First-principles data

At the r2SCAN+U level, PbBi2Fe2TiO9 in Cmm2 shows an absolute local spin moment on Fe including SOC of 3.76 μ_B.
According to r2SCAN meta-GGA, FePdPt6 in P4/mmm has an absolute local spin moment on Fe including SOC of 3.52 μ_B, an absolute local spin moment on Pd including SOC of 0.11 μ_B, an absolute local spin moment on Pt including SOC of 0.28 μ_B and a spin contribution to the total magnetic moment with SOC of 5.12 μB per formula unit.
According to r2SCAN+rVV10, NNpTe in P4/nmm has an absolute local spin moment on Np including SOC of 2.14 μ_B and an absolute local spin moment on N including SOC of 0.19 μ_B.
At the r2SCAN meta-GGA level, Al3Cu2FeHf2Zr in Amm2 shows an absolute local spin moment on Fe including SOC of 1.62 μ_B.
At the r2SCAN+rVV10 level, Cl6Na2Os in R-3 shows an absolute local spin moment on Os including SOC of 1.11 μ_B.
At the r2SCAN meta-GGA level, C15 Fe2Hf shows an absolute local spin moment on Hf including SOC of 0.57 μ_B, an absolute local spin moment on Fe including SOC of 2.45 μ_B and a spin contribution to the total magnetic moment with SOC of 3.65 μB per formula unit.
At the r2SCAN+U+rVV10 level, Cs2SrCrI6 in C2/m shows an absolute local spin moment on Cr including SOC of 3.77 μ_B and a spin contribution to the total magnetic moment with SOC of 4.01 μB per formula unit.
According to r2SCAN+rVV10, AgSe4Tl2U in P2/m has an absolute local spin moment on U including SOC of 1.30 μ_B.